Simulation summary

Within r2SCAN+SOC, a neutral Mg vacancy in Sr3Mg2In9 (C2/m) (28-atom cell) is found to have a density of electronic states g(E) within roughly 0.4 eV on either side of the Fermi level of 0.355 states/eV per atom. Within r²SCAN, Cd3CuSc3Si2 (P-62m) is found to have a density of electronic states g(E) within roughly 0.4 eV on either side of the Fermi level of 0.367 states/eV per atom.